Calculated properties

Crystal	Case	Theory	Remark	Shift of the vacuum level by the adsorbate (relative to the adsorbate-free surface) [eV]
amorphous Si3N4 terminated with 4.3 F and 4.3 NH per nm²	intact adsorbed MeOH, adsorbed at an areal density of 0.86/nm²	r2SCAN on r2SCAN+rVV10 geometries	one small patch, and a learned potential made the glass; the surface is metastable, as it has a lower form	-0.48
amorphous InGaZnO4 with 6.9 OH groups/nm²	adsorbed product of the step O-H* + O-WF5* → (O)2WF4* + HF (earlier: WF6 binds at O-H and loses F as HF), adsorbed at an areal density of 0.86/nm²	r2SCAN on r2SCAN+rVV10 geometries	one small patch, and a learned potential made the glass; the surface is metastable, as it has a lower form; the product may have lower forms	0.44
bare, unpassivated (101) surface of the anatase polymorph of TiO2	intact adsorbed GaEt3, adsorbed at an areal density of 0.86/nm²	r2SCAN on r2SCAN+rVV10 geometries	-	-0.14
α-cristobalite SiO2(101) with a surface OCH3 density of 4.9 nm⁻²	reacted GaMe3 (split into C2H6Ga (on O) and C2H6 (with CH3 from the slab, with no bond to the surface)), adsorbed at an areal density of 0.61/nm²	r2SCAN on r2SCAN+rVV10 geometries	other products may be lower	0.07
Cl-terminated Si(100)-(2×1) (one Cl per dimer atom)	intact adsorbed AlHMe2, adsorbed at an areal density of 0.85/nm²	r2SCAN on r2SCAN+rVV10 geometries	at best metastable, as a reacted form is lower	-0.01
hydroxylated wurtzite ZnO(0001) (5.6 bridging OH/nm²)	adsorbed product of the step O-SnMe(NMe2)2* + H2O → O-SnMe(NMe2)(OH)* + HNMe2 (earlier: SnMe(NMe2)3 binds at O-H and loses NMe2 as HNMe2), adsorbed at an areal density of 0.92/nm²	r2SCAN on r2SCAN+rVV10 geometries	the slab has an unscreened polarization field; the product may have lower forms	0.79
clean, dimerized Si0.5Ge0.5(100) with p(2x2) dimer buckling	reacted BCl3 (split into BCl2 (on Ge) and Cl (on Si)), adsorbed at an areal density of 0.82/nm²	r2SCAN on r2SCAN+rVV10 geometries	one random arrangement of the alloy; other products may be lower	0.12
bare AlN(10-10)	reacted MoF6 (split into F4Mo (on Al and N) and 2 × F (on Al)), coverage 1.08 per nm²	r2SCAN on r2SCAN+rVV10 geometries	other products may be lower	1.68
hydroxylated monoclinic HfO2(-111), with 2.3 terminal OH and 2.3 bridging OH per nm²	adsorbed product of the step O-H* + O-Hf(OtBu)3* → (O)2Hf(OtBu)2* + tBuOH (earlier: Hf(OtBu)4 binds at O-H and loses OtBu as tBuOH), coverage 0.76 per nm²	r2SCAN on r2SCAN+rVV10 geometries	the product may have lower forms	-0.53
clean (11-20) surface of the 4H polytype of SiC	reacted EtOH (split into C2H5O (on Si) and H (on C)), adsorbed at an areal density of 0.93/nm²	r2SCAN on r2SCAN+rVV10 geometries	other products may be lower	-0.38
amorphous Al2O3 with 7.2 OH groups/nm²	intact adsorbed SiPh(OMe)3, adsorbed at an areal density of 0.45/nm²	r2SCAN on r2SCAN+rVV10 geometries	one small patch, and a learned potential made the glass; the surface is metastable, as it has a lower form	-0.43
amorphous Si2N2O surface with NH2, OH and NH densities of 1.7, 3.4 and 3.4 nm⁻², respectively	intact adsorbed acetone, adsorbed at an areal density of 0.85/nm²	r2SCAN on r2SCAN+rVV10 geometries	one small patch, and a learned potential made the glass; the surface is metastable, as it has a lower form	-0.40
bare Ge(100), with buckled dimers (p(2×2))	adsorbed product of the step InMe3 → InMe2* + Me*, coverage 0.78 per nm²	r2SCAN on r2SCAN+rVV10 geometries	the product may have lower forms	-0.26
hydroxylated m-ZrO2(-111) at a bridging OH coverage of 4.5 nm⁻²	adsorbed product of the step O-H* + TaCl5 → O-TaCl4* + HCl, adsorbed at an areal density of 0.75/nm²	r2SCAN on r2SCAN+rVV10 geometries	the product may have lower forms	1.08
hydroxylated β-Ga2O3(010) (5.8 terminal OH/nm², 5.8 bridging OH/nm²)	adsorbed product of the step O-H* + O-GaEt2* → (O)2GaEt* + C2H6 (earlier: GaEt3 binds at O-H and loses Et as C2H6), adsorbed at an areal density of 0.73/nm²	r2SCAN on r2SCAN+rVV10 geometries	the product may have lower forms	0.16